Simulation summary

bromine-covered silicon (001) 2×1 surface, reaction H2(g) + Br* → H* + HBr(g) (exchange with a surface group; the two bonds swap partners) at a surface Si atom, periodic surface cell, 2.36 nm² by transition-state theory on RPBE//r2SCAN+rVV10 (remark: not checked against measurements) → log10 of the rate of crossing the barrier in s⁻¹ (from the gas at 1 Torr, per free site, 400 °C) -14.1, log10 of the rate of crossing the barrier in s⁻¹ (from the gas at 1 Torr, per free site, 600 °C) -9.9, log10 of the rate of crossing the barrier in s⁻¹ (from the gas at 1 Torr, per free site, 800 °C) -7.3, log10 of the rate of crossing the barrier in s⁻¹ (from the gas at 1 Torr, per free site, 1000 °C) -5.5